Simulation summary

C6HOF5 (P21/c, #14) by r²SCAN+rVV10 → distance to the next valence band 0.00 eV
Bi2NaO6Rh (R3, #146) by r²SCAN → distance to the next valence band 0.35 eV
AgCdKS2 (P2/c, #13) by r²SCAN+rVV10 → distance to the next valence band 0.33 eV
CsLiBaBr4 (P21/m) by r²SCAN+rVV10 → distance to the next valence band 0.05 eV
FrGaO2 (Ima2, #46) by r²SCAN → distance to the next valence band 0.00 eV
C4N8NdRbSi (I-4, #82) by r²SCAN → distance to the next valence band 0.17 eV
Br8Ge3K2 (C2/m, #12) by r²SCAN+rVV10 → distance to the next valence band 0.02 eV
C15H9Br3N2O2 (P1, #1) by r²SCAN+rVV10 → distance to the next valence band 0.03 eV